crystal; system; functional; result
transition state in the aqueous cleavage of the In-O bond of InF2(H2O)-OIn(OH)2(H2O) (a cluster model of In2O3) by water; "3 further explicit waters, in pure water, hydrolysis; at this point: In-O breaks"; B3LYP-D4/C-PCM; "internuclear distance of the scissile In–O bond to the leaving group 3.045 Å; modulus of the imaginary frequency ωi 95 cm-1"
the second transition state in the aqueous cleavage of the In-O bond of In(OH)2(H2O)-OIn(OH)2(H2O) (a cluster model of In2O3) by acetic acid; "3 further explicit waters, etchant at 1 mol/L, a path on which the metal first binds the new group; at this point: In-O forms and In-O breaks"; B3LYP-D4/C-PCM; "internuclear distance of the scissile In–O bond to the leaving group 2.895 Å; modulus of the imaginary frequency ωi 90 cm-1; length of the partially formed In-O bond 2.322 Å; attack angle relative to the bond to the leaving group 142 deg"